Calculated properties

[ωB97X-D3(BJ)] gaseous SbHF2, name: difluorohydridoantimony: Sb–H distance = 1.714 Å, distance from central Sb to ligand F = 1.903 Å, θ_F-Sb-F = 96 °, F–Sb–H valence angle = 93 °
[ωB97X-D3(BJ)] gaseous SbH2I⁻, doublet, anion of: dihydridoiodoantimony: distance from central Sb to ligand H = 1.705 Å, Sb–I distance = 3.282 Å, θ_H-Sb-H = 92 °, H–Sb–I valence angle = 87 °
[ωB97X-D3(BJ)] gaseous SbH2(SH)⁻, doublet, anion of: dihydrido(sulfanyl)antimony: distance from central Sb to ligand H = 1.705 Å, Sb–S distance = 2.940 Å, θ_H-Sb-H = 92 °, θ_min(H–Sb–S) = 85 °, widest H–Sb–S angle = 88 °
[ωB97X-D3(BJ)] gaseous SbHMe2⁺, doublet, cation of: hydridodimethylantimony: distance from central Sb to ligand H = 1.678 Å, distance from central Sb to ligand C = 2.107 Å, θ_C-Sb-C = 112 °, C–Sb–H valence angle = 108 °
[PBE0-D3(BJ)] gaseous SbH2(iPr): d(Sb-H), centre to ligand = 1.713 Å, d(Sb-C), centre to ligand = 2.183 Å, IAO partial charge of the central Sb atom = 0.38 e, QTAIM atomic charge q(Sb) at the central atom = 0.96 e
[ωB97X-D3(BJ)] gaseous SbH2(SiH3)⁻, doublet, anion of: dihydrido(silyl)antimony (remark: the ion is at best metastable): distance from central Sb to ligand H = 1.709 Å, Sb–Si distance = 2.932 Å, θ_H-Sb-H = 92 °, H–Sb–Si valence angle = 92 °
[ωB97X-D3(BJ)] gaseous SbH2(OMe)⁺, doublet, cation of: dihydrido(methoxo)antimony: distance from central Sb to ligand H = 1.690 Å, Sb–O distance = 1.891 Å, θ_H-Sb-H = 109 °, θ_min(H–Sb–O) = 100 °, widest H–Sb–O angle = 105 °
[PBE0-D3(BJ)] gaseous SbH2(SH): d(Sb-H), centre to ligand = 1.711 Å, d(Sb-S), centre to ligand = 2.426 Å, IAO partial charge of the central Sb atom = 0.43 e, QTAIM atomic charge q(Sb) at the central atom = 1.05 e
[PBE0-D3(BJ)] gaseous SbH2Cl: d(Sb-H), centre to ligand = 1.713 Å, d(Sb-Cl), centre to ligand = 2.357 Å, IAO partial charge of the central Sb atom = 0.58 e, QTAIM atomic charge q(Sb) at the central atom = 1.20 e
[PBE0-D3(BJ)] gaseous SbH2(iBu): d(Sb-H), centre to ligand = 1.711 Å, d(Sb-C), centre to ligand = 2.173 Å, IAO partial charge of the central Sb atom = 0.39 e, QTAIM atomic charge q(Sb) at the central atom = 0.98 e
[ωB97X-D3(BJ)] gaseous SbH3, name: antimony trihydride: distance from central Sb to ligand H = 1.700 Å, θ_H-Sb-H = 92 °